| Compound | Space group | Case | Method | Result |
|---|---|---|---|---|
| Cu2Al3 | I4/mmm | Si substituting for Al (next to 8 Al and 4 Cu), 1 in 15 | DFT-r2SCAN | cell length a 2.731 Å; unit-cell edge length c 18.36 Å; ⟨d⟩ from the doped site to its 12 NNs 2.749 Å; lattice volume change on a per-atom basis -0.488 % |
| ordered Na₀.₇₅Li₁.₂₅O | P4̄3m | - | PBEsol+D3(BJ) | ΔEf -1.6 eV atom⁻¹ |